First-principles data

When the Sc$_6$Cu$_5$Zn (010) surface (space group Cmmm, No. 65) (13.7 Å thick film) is calculated with PBEsol, the surface formation energy is 1.4 J/m2.
We ran HSE06 on the (111) surface of Ti3Ga (space group Pm-3m) (11.5 Å film) (remark: doubtful: it includes the strain energy of another functional's geometry) and found that its surface formation energy is 2.1 J/m2.
We ran HSE06 on the (001) surface of Pd4Au3 (space group Immm) (9.9 Å film) (remark: doubtful: it includes the strain energy of another functional's geometry) and found that its surface formation energy is 1.4 J/m2.
When the LiScSi$_2$O$_6$ pyroxene (001) surface (space group C2/c, No. 15) (10.1 Å thick film) is calculated with HSE06, the surface formation energy is 1.3 J/m2.
We ran r²SCAN+SOC on the IrRh$_2$Pt (110) surface (space group P4/mmm, No. 123) (7.6 Å thick film) and found that its surface formation energy is 2.7 J/m2.
When the Zr$_2$Ni$_7$ (001) surface (space group C2/m, No. 12) (11.9 Å thick film) is calculated with EAM (force field), the surface formation energy is 2.0 J/m2.
We ran r²SCAN+SOC on the CaLaPd$_4$Ge$_2$ (11$\bar{2}$0) surface (space group P$\bar{6}$m2, No. 187) (10.9 Å thick film) (remark: doubtful: it includes the strain energy of another functional's geometry) and found that its surface formation energy is 1.1 J/m2.
We ran PBEsol on the Li$_2$HgHF$_6$ (100) surface (space group C2/m, No. 12) (5.6 Å thick film) and found that its surface formation energy is 0.2 J/m2.